r2SCAN+rVV10 predicts that wurtzite GaN alloyed with La at 33.3% of the cation sites ((0001) film, biaxial strain ε = +1%, one Ga32La16N48 quasirandom cell, lowest-lying unconstrained +P to −P path found, 48 f.u.) (remark: not checked against measurements; the path passes a structure below both polar states) has a ferroelectric switching energy barrier of 25.5 meV per formula unit.
r2SCAN-D4//ωB97X-D3(BJ) gives the gas-phase ion-pair formation e⁻ + Mn(MeCp)(CO)2 → Mn(CO)2⁺ + MeCp⁻ + e⁻ (remark: not checked against measurements; a ground state's spin is unsure) a thermochemical threshold at 0 K of 9.18 eV.
HSE06 on r2SCAN geometries gives an O atom (bonded to 3 In and 1 Zn; to 3 In without the defect; 3.26 Å from the defect) at interstitial H (charge +1; as a hydroxyl; nearest metals In at 2.4 Å, In at 2.6 Å, Ga at 2.7 Å, In at 3.1 Å and In at 3.3 Å) in amorphous InGaZnO_x (In/Ga/Zn molar ratio 2/2/1) (remark: such values missed their lab check; a learned potential made the glass; includes a lasting rearrangement of the glass) a ¹⁷O quadrupole coupling constant (C_Q) of -2.60 MHz.
LDA predicts that tetragonal (P42/nmc) Hf0.5Zr0.5O2 co-doped with La on 6.25% and Ga on 6.25% of the cation sites, with compensating vacancies on 3.12% of the O sites (zero pressure, one Hf14Zr14La2Ga2O62 SQS) (remark: the same calculation in r2SCAN+rVV10 missed its lab check; the tetragonal cell is distorted, and is tetragonal only on average; the cell is held, and may deform if free) has an εr^S (static, mean) of 31.6, a lowest principal static dielectric constant at constant strain of 24.3, an ε2^S (static, ε1^S ≤ ε2^S ≤ ε3^S, principal values) of 31.2 and a maximum principal value of the clamped static dielectric tensor (constant strain) of 39.5.
HSE06-D3(BJ)//r2SCAN+rVV10 gives the reaction N-H* + Mo(MeCp)(CO)2(NO) → N-Mo(CO)2(NO)* + MeCpH (Mo(MeCp)(CO)2(NO) = dicarbonyl(methylcyclopentadienyl)(nitrosyl)molybdenum) at a full inhibitor layer of acetylacetone (enol) (bound by Hacac + NH2* → C5H7O2* + NH3; 3.4 per nm²), less one molecule per cell, on a-Si3N4 with an areal density of 4.3 per nm² for NH2 and 4.3 per nm² for NH (lateral cell area: 1.16 nm²) (remark: not checked against measurements; its edge-sharing tetrahedra may be unusually reactive; one patch of a glass that a learned potential made; the slab has a lower form) a reaction energy with the products still adsorbed, referenced to the separated reactants of 1.24 eV.
r2SCAN on r2SCAN+rVV10 geometries predicts that the adsorbed product of the step O-SiMe3* + O3 → O-SiMe2(CH2-OOOH)* (earlier: SiMe3(NMe2) binds at O-H and loses NMe2 as HNMe2) on α-cristobalite SiO2(101) slab with single (Q3) silanols at a coverage of 4.9 nm⁻² (adsorbed at a surface density of 0.61 × 10¹⁴ per cm²) (remark: the product may have lower forms) has a change in vacuum level on adsorption (after minus before) of -0.19 eV.
LAK on r2SCAN geometries predicts that a Zn atom (neighbours O at 1.89, 1.89 and 1.98 Å; H at 1.70 Å; nearest metal Ga at 3.12 Å; 1.7 Å from the defect) at interstitial H (charge 0; as H on metal; nearest metals Zn at 1.7 Å, Zn at 1.7 Å, Ga at 3.1 Å, Ga at 3.2 Å and Zn at 3.4 Å) in am-InGaZnO4 (remark: a learned potential made the glass; the structure isn't a minimum in HSE06; this form is never the stable one in HSE06) has a local s spin magnetization inside the PAW sphere of -0.008 electrons, a p contribution to the atom's net spin in its projector augmented-wave (PAW) sphere of 0.011 electrons and a d spin density integrated over the atom's PAW sphere of 0.057 electrons.
detailed balance with unit sticking on RPBE//rev-vdW-DF2 predicts that CH2CHCHCO adsorbed on Ru(0001) (remark: the same calculation in rev-vdW-DF2 missed its lab check on binding energies) has a base-10 logarithm of the desorption rate constant in s⁻¹ at 200 °C of 0.9, a base-10 logarithm of the desorption rate constant in s⁻¹ at 300 °C of 4.1 and a base-10 logarithm of the desorption rate constant in s⁻¹ at 400 °C of 6.3.
r2SCAN gives an O atom (bonded to 2 In and 2 Zn; 3.53 Å from the defect) at an O vacancy (charge 0; the missing O was bonded to 1 In and 3 Zn; nearest metals Zn at 1.5 Å, Zn at 1.7 Å, Zn at 1.7 Å, Zn at 2.7 Å and In at 3.0 Å) in a-InZnO (In:Zn = 1:1) (remark: such values missed their lab check; a learned potential made the glass; it may ionize in a larger cell; includes a lasting rearrangement of the glass; the sign means little, as η is near 1) a ¹⁷O quadrupole coupling constant (C_Q) of 1.00 MHz and an EFG asymmetry parameter η of 0.91.
r2SCAN with HSE06 band edges predicts that a Hf-on-Al substitution in Al7BN8 in Cm, No. 8 (ordered compound, not a random alloy, Wyckoff site 4b, 4 × N at d_avg = 1.90 Å) (remark: a lower state may be missing; this method missed its lab check on levels) has a ZPL position for hole capture by a center of charge 0 of 3.84 eV, a lattice relaxation energy for hole capture by the 0 charge state of 1.18 eV, a mean energy of the phonons coupled to hole capture by a centre of charge 0 of 79 meV, a lower-bound estimate of the Huang–Rhys parameter S for hole trapping in charge state 0 of 14.9, a ΔEb (classical, nonradiative hole capture, q = 0) of 1.50 eV and a PL FWHM (300 K, hole capture, initial charge 0) of 0.76 eV.
r2SCAN predicts that a complex of a N-on-C substitution and an interstitial H atom in 4H-silicon carbide (4H polytype, charge 0, Cs symmetry, atom: the defect's N, with 4 Si and 1 H as neighbours) has an on-site IFC along the stiffest principal axis (rest of the lattice fixed) of 22.2 eV/Å², a middle eigenvalue of the on-site force-constant matrix with all other atoms held fixed of 21.9 eV/Å² and an on-site force constant along the softest direction (all other atoms fixed) of 15.9 eV/Å².
r2SCAN+rVV10 gives a freestanding (110)-oriented ZrO2 thin film 5 cation layers thick, cut from the ferroelectric orthorhombic Pca2_1 phase (polar along c, both faces bare) (remark: not checked against measurements) an ECoN in cation layer 1 (numbered from the side with the higher vacuum level) of 4.4, an ECoN in cation layer 2 (numbered from the side with the higher vacuum level) of 6.6, an ECoN in cation layer 3 (numbered from the side with the higher vacuum level) of 6.8, an ECoN in cation layer 4 (numbered from the side with the higher vacuum level) of 6.6 and an ECoN in cation layer 5 (numbered from the side with the higher vacuum level) of 5.2.
scalar-relativistic MP2 gives an isolated neutral He–La atom pair (lowest unrestricted SCF solution located) (remark: unlike r2SCAN's) a N↑ − N↓ at 1.6 Å separation of 1, a N↑ − N↓ at 1.8 Å separation of 1, a N↑ − N↓ at 2 Å separation of 1, a N↑ − N↓ at 2.2 Å separation of 1, a N↑ − N↓ at 2.4 Å separation of 1 and a N↑ − N↓ at 2.6 Å separation of 1.
rev-vdW-DF2 predicts that the reaction CH2CH(CH)O* + O* → CH2CH(C)O* + OH* on the Rh(211) surface (remark: not checked against measurements) has an energy of reaction with all species adsorbed separately of -0.56 eV.
optB88-vdW//rev-vdW-DF2 predicts that the reaction O2* → 2 O* on Si-terminated tetragonal MoSi2(112) precovered with 7.3 O per nm² (1.24 nm² cell) (remark: the same calculation in rev-vdW-DF2 missed its lab check on clean surfaces' barriers; the layer has a lower arrangement that the search missed; the surface itself rearranges; counts from the reactant's rearranged layer; the top may be too high, as its layer is in a higher form than the reactant's; may include a further rebuilding of the surface; any barrier to entering the layer is left out) has an ETS relative to the gas-phase reactant of -3.30 eV.
RPBE//rev-vdW-DF2 predicts that BCl(a) + H(a) → HCl(a) + B(a) on Mo(321) (remark: not checked against measurements) has an energy of reaction with all species adsorbed separately of 1.97 eV.
HSE06 at r2SCAN's lattice predicts that Mg on Hf's site next to Si on Hf's site in monoclinic HfO2 in P21/c (charge -2, C1 symmetry) has a mean separation of the defect's silicon atom from 4 neighbouring oxygen atoms of 1.661 Å.
one-shot HSE06 on r2SCAN+rVV10 orbitals and geometries predicts that the 8-cation-layer α-Ga2O3(01-12) slab (corundum, R-3c) in vacuum (H2O adsorbed on both surfaces at 1 per 27 Å² each, indexed to lattice parameters 5.0, 5.0 and 13.4 Å) (remark: not checked against measurements) has an energy relative to the bulk β (C2/m) phase and free H2O at 0 K of 203.2 meV per cation and an energy of the crystal that it was cut from relative to the bulk β (C2/m) phase of 72.4 meV per cation.
rev-vdW-DF2 on r2SCAN+rVV10 geometries gives one H2 molecule in porous methylated silica glass (SiCOH) containing two CH3 groups per three Si (modeled by Si27C18O45H54) (lowest-energy site in one cell, centered 2.8 Å from the nearest atom of the pristine glass, shortest H–H contact 2.78 Å) (remark: not checked against measurements; the glass is a bond-switching model) an insertion energy (from the gas phase, negative when bound) of -0.11 eV.
TASK on r2SCAN+rVV10 geometries predicts that a wurtzite Al0.75Y0.25N(0001) film sandwiched between N-terminated TaN(111) electrodes under short-circuit conditions (thickness = 8 cation planes, lower-concentration cation in ordered zigzag chains, misfit strain applied to the rock-salt TaN electrodes, abrupt interfaces and a single domain assumed) (remark: the same calculation in r2SCAN+rVV10 missed its lab check; the electrode is strained by up to 7.8%; an electrode reconstructed; includes any change in the interface's bonding) has a Φn(P away from electrode) − Φn(P toward electrode) of -0.39 eV.
r2SCAN on HSE06 geometries gives antisite Ga on the N sublattice in gallium nitride (GaN) (charge -1, spin 1/2, about Cs symmetry, nucleus: Ga with 4 Ga at 2.20 to 2.26 Å, part of the defect and with the most spin) a ⁶⁹Ga quadrupole coupling constant of 74.6 MHz and an atomic spin population (Voronoi partitioning) of 0.329 electrons.
transition-state theory on rev-vdW-DF2//r2SCAN+rVV10 gives the reaction SiH2Cl* → SiHCl* + H* (decomposition of an adsorbed fragment; the group's H moves to a surface Si atom that is three or more bonds from its site, and its Si atom bonds to a surface Si atom that is two bonds from its site) at the two atoms of one dimer (Si-SiH2Cl and Si-Cl) on otherwise clean Si(001)-2×1 with one P atom in the nearest like top site not bonded to the site (2.36 nm² slab cell) (remark: r2SCAN+rVV10 missed its lab check on barriers; a bare dimer is flat rather than buckled in some state; a lower path may exist; its electronic state is in doubt) a log10 of the rate coefficient for crossing the barrier, in s⁻¹, at 400 °C of 4.7, a log10 of the rate coefficient for crossing the barrier, in s⁻¹, at 600 °C of 6.6, a log10 of the rate coefficient for crossing the barrier, in s⁻¹, at 800 °C of 7.7 and a log10 of the rate coefficient for crossing the barrier, in s⁻¹, at 1000 °C of 8.5.
ωB97M-V//ωB97X-D3(BJ) gives gaseous SbOBr2 (name: dibromooxoantimony) (remark: not checked against measurements; not a one-electron transition, so may not be a spectrum's first strong band) a vertical IP of 10.20 eV.
ωB97M-V//ωB97X-D3(BJ) predicts that the homogeneous gas reaction MoO2Cl2 + BCl3 → MoO(BCl2O)Cl3 (addition route) has an Eckart transmission coefficient for the highest-energy transition state at 100 °C of 1, an Eckart transmission coefficient for the highest-energy transition state at 200 °C of 1, an Eckart transmission coefficient for the highest-energy transition state at 300 °C of 1 and an Eckart transmission coefficient for the highest-energy transition state at 400 °C of 1.